{"compound": "SrBi2O4", "space_group": "R-3m", "system": "lead dopant on a bismuth site, 1/8 substitution", "method": "TASK", "net spin magnetic moment per cell [μB]": 1, "highest spin moment of any atom [μB]": 0.171}
{"compound": "ZnWO4", "space_group": "P2/c", "system": "Ge substituting for W, 1 in 4", "method": "DFT (PBEsol)", "net spin magnetic moment per cell [μB]": 2, "highest spin moment of any atom [μB]": 0.446}
{"compound": "BaMnAs2O8", "space_group": "C2/m", "system": "neutral vacant oxygen site (site 1 of 3), periodic cell with 36 atoms", "method": "r2SCAN+rVV10", "remark": "not the ground state", "net spin magnetic moment per cell [μB]": 9, "highest spin moment of any atom [μB]": 3.217}
{"compound": "tetragonal YOCl", "system": "nitrogen dopant on an oxygen site, 1/8 substitution", "method": "DFT (PBEsol)", "net spin magnetic moment per cell [μB]": 1, "highest spin moment of any atom [μB]": 0.610}
{"compound": "ordered Ge0.5Si0.5O2", "space_group": "Cm", "system": "boron dopant on a germanium site, 16.7% B-doped", "method": "r2SCAN meta-GGA", "net spin magnetic moment per cell [μB]": 1, "highest spin moment of any atom [μB]": 0.394}
{"compound": "α-NiMoO4", "system": "gallium dopant on a nickel site (site 1 of 2), 1/4 substitution", "method": "LDA+SOC", "net spin magnetic moment per cell [μB]": 4.993, "highest spin moment of any atom [μB]": 1.375, "maximum magnitude of the site-projected orbital moment [μB]": 0.153}
{"compound": "SrCuF4", "space_group": "I4/mcm", "system": "neutral vacant fluorine site, periodic cell with 24 atoms", "method": "r2SCAN+rVV10", "net spin magnetic moment per cell [μB]": 3, "highest spin moment of any atom [μB]": 0.760}
{"compound": "CsFeF4", "space_group": "Pbcm", "system": "cobalt dopant on an iron site, 25% Co-doped", "method": "PBEsol+SOC", "remark": "not the ground state; doubtful: the moment doesn't fit the electron count, so bands are partly filled on this k-mesh", "net spin magnetic moment per cell [μB]": 18.58, "highest spin moment of any atom [μB]": 4.125, "maximum magnitude of the site-projected orbital moment [μB]": 0.149}
{"compound": "Ca3Ir2Ge4", "space_group": "C2/m", "system": "iron dopant on an iridium site, 1/8 substitution", "method": "HSE12", "remark": "doubtful", "net spin magnetic moment per cell [μB]": 2.542, "highest spin moment of any atom [μB]": 2.763}
{"compound": "Ba2WO5", "space_group": "Pnma", "system": "magnesium dopant on a tungsten site, 1/4 substitution", "method": "DFT (PBEsol)", "net spin magnetic moment per cell [μB]": 4, "highest spin moment of any atom [μB]": 0.889}
{"compound": "H4Pb2CuO4Cl2", "space_group": "P4mm", "system": "selenium dopant on a chlorine site (1-fold site), 1/4 substitution", "method": "PBEsol+SOC", "net spin magnetic moment per cell [μB]": 2.966, "highest spin moment of any atom [μB]": 0.713, "maximum magnitude of the site-projected orbital moment [μB]": 0.113}
{"compound": "Cd5Zn2S4Se3", "space_group": "R3m", "system": "neutral vacant cadmium site (site 5 of 5), periodic cell with 42 atoms", "method": "r2SCAN+D4", "remark": "doubtful: the moment doesn't fit the electron count, so bands are partly filled on this k-mesh", "net spin magnetic moment per cell [μB]": 0.584, "highest spin moment of any atom [μB]": 0.088}
{"compound": "In2NP", "space_group": "Cm", "system": "neutral vacant indium site (site 5 of 6), periodic cell with 36 atoms", "method": "WC", "remark": "doubtful: the moment doesn't fit the electron count, so bands are partly filled on this k-mesh", "net spin magnetic moment per cell [μB]": 2.184, "highest spin moment of any atom [μB]": 0.602}
{"compound": "Ga6Al2N5P3", "space_group": "Pm", "system": "carbon dopant on a phosphorus site (site 1 of 3), 1/6 substitution", "method": "TM", "remark": "doubtful", "net spin magnetic moment per cell [μB]": 0.111, "highest spin moment of any atom [μB]": 0.042}
{"compound": "K2AgVSe4", "space_group": "Fddd", "system": "chlorine dopant on a selenium site, 1/16 substitution", "method": "DFT (PBEsol)", "remark": "doubtful: it relaxed to a cell whose proportions differ from the given one's by over 8%", "net spin magnetic moment per cell [μB]": 1, "highest spin moment of any atom [μB]": 0.894}
{"compound": "chalcopyrite AgAlTe2", "system": "bismuth dopant on a tellurium site, 1/16 substitution", "method": "DFT (PBEsol)", "remark": "doubtful", "net spin magnetic moment per cell [μB]": 0.102, "highest spin moment of any atom [μB]": 0.023}
{"compound": "SiO2", "space_group": "Ibam", "system": "iridium dopant on a silicon site (site 1 of 2), 8.33% Ir-doped", "method": "DFT (PBEsol)", "net spin magnetic moment per cell [μB]": 1, "highest spin moment of any atom [μB]": 0.445}
{"compound": "Al2B5N7", "space_group": "R3m", "system": "carbon dopant on a nitrogen site (site 4 of 7), 3.57% C-doped", "method": "rev-vdW-DF2", "remark": "doubtful", "net spin magnetic moment per cell [μB]": 0.163, "highest spin moment of any atom [μB]": 0.016}
{"compound": "ordered Hf0.75Zr0.25S0.75Se1.25", "space_group": "P1", "system": "iodine dopant on a selenium site (site 1 of 5), 1/10 substitution", "method": "DFT-LDA", "remark": "doubtful", "net spin magnetic moment per cell [μB]": 0.001, "highest spin moment of any atom [μB]": 0.000}
{"compound": "NaCuMnSe2", "space_group": "Cm", "system": "arsenic dopant on a selenium site (next to 1 Cu and 3 Mn), 1/12 substitution", "method": "DFT (PBEsol)", "remark": "doubtful: it relaxed to a cell whose proportions differ from the given one's by over 8%", "net spin magnetic moment per cell [μB]": 0.607, "highest spin moment of any atom [μB]": 3.876}
{"compound": "Pb2HfSnO6", "space_group": "R3", "system": "aluminum dopant on a lead site (site 1 of 2), 1/6 substitution", "method": "r2SCAN meta-GGA", "net spin magnetic moment per cell [μB]": 1, "highest spin moment of any atom [μB]": 0.308}
{"compound": "BaSrBiAt", "space_group": "R3m", "system": "sodium dopant on a strontium site, 1/7 substitution", "method": "optPBE-vdW", "remark": "doubtful: the moment doesn't fit the electron count, so bands are partly filled on this k-mesh", "net spin magnetic moment per cell [μB]": 0.503, "highest spin moment of any atom [μB]": 0.052}
{"compound": "NaBi2TaO6", "space_group": "R3", "system": "neutral tantalum on the sodium site, periodic cell with 40 atoms", "method": "DFT (PBEsol)", "net spin magnetic moment per cell [μB]": 1.989, "highest spin moment of any atom [μB]": 0.601}
{"compound": "ordered Ga0.75Al0.25P0.75As0.25", "space_group": "Pmm2", "system": "neutral vacant arsenic site, periodic cell with 32 atoms", "method": "SCAN+rVV10", "net spin magnetic moment per cell [μB]": 0.926, "highest spin moment of any atom [μB]": 0.112}
{"compound": "M-YTaO4", "space_group": "C2/c", "system": "aluminum dopant on a tantalum site, 1/4 substitution", "method": "AM05", "net spin magnetic moment per cell [μB]": 2, "highest spin moment of any atom [μB]": 0.505}
{"compound": "zinc-blende BeSe", "system": "carbon dopant on a selenium site, 1/27 substitution", "method": "r2SCAN+rVV10", "remark": "doubtful: the moment doesn't fit the electron count, so bands are partly filled on this k-mesh", "net spin magnetic moment per cell [μB]": 1.185, "highest spin moment of any atom [μB]": 0.323}
{"compound": "ordered Sn0.2Si0.8", "space_group": "Imma", "system": "neutral silicon self-interstitial, periodic cell with 50 atoms", "method": "DFT (PBEsol)", "remark": "doubtful: it relaxed to a cell whose proportions differ from the given one's by over 8%", "net spin magnetic moment per cell [μB]": 0.229, "highest spin moment of any atom [μB]": 0.039}
{"compound": "GaAl2As3", "space_group": "Cmc2_1", "system": "neutral vacant gallium site, periodic cell with 72 atoms", "method": "r2SCAN meta-GGA", "remark": "doubtful: the moment doesn't fit the electron count, so bands are partly filled on this k-mesh", "net spin magnetic moment per cell [μB]": 2, "highest spin moment of any atom [μB]": 0.345}
{"compound": "ordered GaP0.375As0.625", "space_group": "Cm", "system": "neutral vacant phosphorus site (site 1 of 3), periodic cell with 32 atoms", "method": "r2SCAN meta-GGA", "remark": "doubtful", "net spin magnetic moment per cell [μB]": 0.333, "highest spin moment of any atom [μB]": 0.054}
{"compound": "MgVI4", "system": "neutral iodine on the vanadium site in a sheet, periodic cell with 36 atoms", "method": "DFT (PBEsol)", "remark": "doubtful: the moment doesn't fit the electron count, so bands are partly filled on this k-mesh", "net spin magnetic moment per cell [μB]": 13.4, "highest spin moment of any atom [μB]": 2.575}
{"compound": "half-Heusler TiPtGe", "system": "bromine dopant on a germanium site, 1/8 substitution", "method": "r2SCAN+rVV10", "remark": "doubtful: the moment doesn't fit the electron count, so bands are partly filled on this k-mesh", "net spin magnetic moment per cell [μB]": 0.778, "highest spin moment of any atom [μB]": 0.092}
{"compound": "B-Gd2O3", "system": "lutetium dopant on a gadolinium site (site 1 of 3), 1/12 substitution", "method": "DFT (PBEsol)", "net spin magnetic moment per cell [μB]": 77, "highest spin moment of any atom [μB]": 6.850}